Q: What does MS0 give for Ga₂In₃As₄Sb (space group Cm, #8)?
A: The calculated band gap is 0.00 eV.

Task: estimate the r2SCAN+SOC result for neutral Ru on the Cu site (site 3 of 3) in RuCu₃Zn₄ intermetallic (space group P4/mmm, #123) (pure-element reservoirs, 32-atom supercell) (remark: doubtful: it includes the strain energy of another functional's geometry).
Answer: defect formation enthalpy ΔH_f 0.55 eV